ωB97X-D3(BJ) predicts that vapor-phase HCl addition to MoO2Br2 producing MoO(OH)Br2Cl has a H-Cl distance (broken bond, in the product) of 3.64 Å, a H-Cl Mayer bond order (broken bond, in the product) of 0.00, a Mo-Cl distance (new bond in the product) of 2.26 Å, a Mo-Cl Mayer bond order (new bond in the product) of 1.06, a H-O distance (new bond in the product) of 0.97 Å and a H-O Mayer bond order (new bond in the product) of 0.93. ωB97X-D3(BJ) gives the gas-phase reaction C6H5NH2 + SiCl(OSiH3)3 → HCl + Si(OSiH3)3(NHC6H5) (second reactant: a molecular model of a chloride; surface modeled: silica) a H-Cl distance (new bond in the first product) of 1.28 Å, a H-Cl Mayer bond order (new bond in the first product) of 0.99, a Si-N distance (new bond in the second product) of 1.71 Å, a Si-N Mayer bond order (new bond in the second product) of 1.18 and a Hirshfeld charge on the Si at the reaction site in the second product of 0.59 e. ωB97X-D3(BJ) gives the reactant-side complex (gas-phase protolysis, InCl3 + CH3OH → In(CH3O)Cl2 + HCl) (multiplicity = 1) a H-Cl distance (bond that the reaction forms) of 3.30 Å and a H-Cl Mayer bond order (bond that the reaction forms) of 0.00. ωB97X-D3(BJ) predicts that the transition state of the gas-phase silylation SnCl4 + SiH4 → Sn(SiH3)Cl3 + HCl (singlet path) has a H-Cl distance (forming bond) of 1.66 Å and a H-Cl Mayer bond order (forming bond) of 0.34. ωB97X-D3(BJ) predicts that the transition state of the gas-phase reaction HfCpCl3 + SiH3OH → Hf(OSiH3)CpCl2 + HCl (singlet path; second reactant: a molecular model of a lone silanol, in its smallest model; surface modeled: silica) has a H-Cl distance (forming bond) of 1.39 Å and a H-Cl Mayer bond order (forming bond) of 0.74. ωB97X-D3(BJ) gives the transition state of the gas-phase protolysis TiCl4 + (CH3)3CNH2 → Ti((CH3)3CNH)Cl3 + HCl (singlet path) a H-Cl distance (forming bond) of 1.45 Å and a H-Cl Mayer bond order (forming bond) of 0.67. ωB97X-D3(BJ) gives the gas-phase silyl-transfer TS leading from the reactants IrCl(CO)3 and SiH4 to the products Ir(SiH3)(CO)3 and HCl (reaction step 1 of 2 on the singlet potential energy surface) a H-Cl distance (bond that the reaction forms) of 2.76 Å and a H-Cl Mayer bond order (bond that the reaction forms) of 0.00. ωB97X-D3(BJ) gives the reactant complex of the gas-phase protolysis WOCl4 + CH3OH → WO(CH3O)Cl3 + HCl (singlet) a H-Cl distance (bond that the reaction forms) of 2.58 Å and a H-Cl Mayer bond order (bond that the reaction forms) of 0.00. ωB97X-D3(BJ) gives the gas-phase silyl-transfer TS leading from the reactants PtCl2(CO)2 and SiH4 to the products Pt(SiH3)Cl(CO)2 and HCl (reaction step 2 of 2 on the singlet potential energy surface) a H-Cl distance (bond that the reaction forms) of 1.73 Å and a H-Cl Mayer bond order (bond that the reaction forms) of 0.39. ωB97X-D3(BJ) gives the transition state of the gas-phase silylation RhCl(CO)2 + SiH2Cl2 → Rh(SiHCl2)(CO)2 + HCl (singlet path, step 1 of 2) a H-Cl distance (bond that the reaction forms) of 2.55 Å and a H-Cl Mayer bond order (bond that the reaction forms) of 0.02. ωB97X-D3(BJ) gives the TS of the protolysis SiHCl3(g) + HI(g) → SiHCl2I(g) + HCl(g) (singlet PES) a H-Cl distance (forming bond) of 1.40 Å and a H-Cl Mayer bond order (forming bond) of 0.68. ωB97X-D3(BJ) gives the gas-phase silyl-transfer TS leading from the reactants NbCl5 and SiH2Cl2 to the products Nb(SiHCl2)Cl4 and HCl (singlet PES) a H-Cl distance (forming bond) of 1.47 Å and a H-Cl Mayer bond order (forming bond) of 0.51.